[r2SCAN+rVV10] N₂O on a (2×2)-O overlayer at fcc hollows on Ir(111), θ_O = 1/4 ML, undissociated, 0.98 molecules/nm² (remark: at best metastable, as a reacted form is lower in r2SCAN+rVV10): length of the shortest adsorbate-to-surface N-Ir bond = 2.00 angstrom, largest change in nitrogen-oxygen bond length on adsorption = -0.001 angstrom, largest change in N–N bond distance upon adsorption = 0.000 angstrom